Computed values

| formula | system | functional | principal ¹⁴N hyperfine value (smallest in size) [MHz] | principal ¹⁴N hyperfine value (middle in size) [MHz] | principal ¹⁴N hyperfine value (largest in size) [MHz] | core-polarization part of the isotropic ¹⁴N hyperfine coupling [MHz] |
|---|---|---|---|---|---|---|
| wurtzite AlN | O_N-Zr_Al, charge +1, spin 1/2, about Cs symmetry, nucleus: N with 3 Al at 1.87 to 1.88 Å and 1 Zr at 2.21 Å, 2.21 Å from the atom with the most spin | DFT-HSE06 | 1.15 | -4.31 | -4.64 | -0.82 |